DFT results

DFT (PBE) gives the GaAlO3(0001) surface [R-3] (4.5 Å film) an electron affinity χ of 3.23 eV.

MACE-MPA-0+D3(BJ) (machine-learned potential) gives Zn2InGa3O8 [Cm] a Voigt–Reuss–Hill shear modulus of 54.82 GPa, an aggregate Young's modulus Y (VRH) of 147.9 GPa and a frequency of the highest optical mode at Γ in the computed cell of 660.1 1/cm.